DFT results

Within HSE06, the N dopant at the O site of amorphous In-Ga-O with cation ratio In:Ga = 1:1 (in place of an O atom that was bonded to Ga at 1.84 and 1.86 Å and In at 2.08 Å, Fermi level at the bottom of the conduction band, with 1/2 N$_{2}$ and 1/2 O$_{2}$ as references) (remark: a learned potential made the glass; not checked against measurements, and a related check on crystals missed; one site in one model) is found to have a charged-state formation energy (q = +1) of 5.02 eV and a charged-state formation energy (q = -1) of 4.16 eV.